Simulation summary

Compound	Space group	Functional	Result
rhombohedral Li5Zr3Se8	R-3m, no. 166	r²SCAN+rVV10	density ρ 4.85 g/cm3; energy relative to the most stable decomposition products 19 meV per atom; cohesive energy of the solid 4.51 eV/atom; density of states at the Fermi energy 0.29 per eV per atom
monoclinic SrV4O8	P2_1/c, no. 14	r²SCAN+U	density ρ 4.76 g/cm3; energy relative to the most stable decomposition products 44 meV per atom
orthorhombic CoIrO4	Cmmm, no. 65	r²SCAN	density ρ 9.09 g/cm3; energy relative to the most stable decomposition products 8 meV per atom; cohesive energy of the solid 4.93 eV/atom; density of states at the Fermi energy 0.42 per eV per atom
trigonal Ge2Sb2Se5	P-3m1, no. 164	r²SCAN+rVV10	density ρ 5.81 g/cm3; energy relative to the most stable decomposition products 41 meV per atom; cohesive energy of the solid 3.25 eV/atom
ZrWTc2	Fm-3m	r²SCAN	density ρ 12.10 g/cm3; energy relative to the most stable decomposition products -39 meV per atom; cohesive energy of the solid 6.85 eV/atom; density of states at the Fermi energy 0.28 per eV per atom
orthorhombic HfTa3Ga2	Fmm2, no. 42	r²SCAN	density ρ 13.77 g/cm3; energy relative to the most stable decomposition products 21 meV per atom; cohesive energy of the solid 6.34 eV/atom; density of states at the Fermi energy 0.51 per eV per atom
orthorhombic Ni3Cu2Ga	Cmmm, no. 65	r²SCAN	density ρ 9.24 g/cm3; energy relative to the most stable decomposition products 43 meV per atom; cohesive energy of the solid 4.24 eV/atom; density of states at the Fermi energy 0.53 per eV per atom
T2-phase Ta5GeB2	-	r²SCAN	density ρ 14.64 g/cm3; energy relative to the most stable decomposition products -45 meV per atom; cohesive energy of the solid 7.66 eV/atom; density of states at the Fermi energy 0.30 per eV per atom